Substitutional Ge on the As site (next to 4 In) in monoclinic As2 Ga2 In3 Sb3 (C2) (1-in-6 replacement) was studied in MACE-MPA-0 (machine-learned potential), where its ΔE_sub equals 0.77 eV. Substitutional Si on the P site (site 4 of 5) in monoclinic Al2 In4 N1 P5 (Pm) (1-in-10 replacement) was studied in r2SCAN meta-GGA, where its ΔE_sub equals 2.07 eV.